1. Mo2Mn3Ni [P63/mmc]: r2SCAN energy of formation 0.06 eV/atom
2. Tl2AgNp3S8 [Cm]: r²SCAN+rVV10 energy of formation -1.21 eV/atom
3. Sc5MgP6 [C2/m]: r2SCAN energy of formation -1.45 eV/atom
4. WNi2RhPt2 [Pmc21]: r2SCAN energy of formation -0.14 eV/atom
5. La5Pd2O12 [C2/m]: r2SCAN energy of formation -2.64 eV/atom
6. SrCaCd2F8 [I-4m2]: r2SCAN energy of formation -3.35 eV/atom
7. YIrAsO [P4/nmm]: r2SCAN energy of formation -2.01 eV/atom
8. La2Ir2Ge [C2/c]: r2SCAN energy of formation -0.87 eV/atom
9. KLiPuCl6 [P-31c]: r²SCAN+U energy of formation -2.12 eV/atom
10. K2Hg2(SO3)Cl4 [P21/m]: r2SCAN energy of formation -1.42 eV/atom
11. BaVF6 [C2/m]: r²SCAN+U energy of formation -3.56 eV/atom
12. NbV5(PO4)6 [P1]: r²SCAN+U energy of formation -2.57 eV/atom